{"compound": "4H-SiC:Sb (P63mc, 1.56% of C sites, [Sb] = 7.6×10²⁰ cm⁻³)", "system": "neutral dopants periodically arranged on hexagonal sites (4 Si neighbors, symmetry 3m), undoped lattice constants from r2SCAN, SOC omitted", "method": "LAK on r²SCAN geometries", "remark": "not checked against measurements; another form is close in energy, and other methods may prefer it", "CBM shift upon doping, with host-core alignment [eV]": -0.121, "remaining spectral weight at the bottom of the conduction band [%]": 88, "percentage contribution of antimony to the conduction band minimum (CBM) [%]": 2.9}